Calculated properties

LaHS2(100) slab (space group P21/m), thickness t = 15.6 Å by PBEsol -> distance between the top and bottom atomic planes of the slab 14.69 angstrom, minimum nearest-neighbour distance 1.355 angstrom
InAl4BAs6 (space group P3m1), Sn substitutional on As (site 4 of 6), 1/24 substitution by PET-OMat-S (machine-learned potential) -> substitution energy E_sub 1.87 eV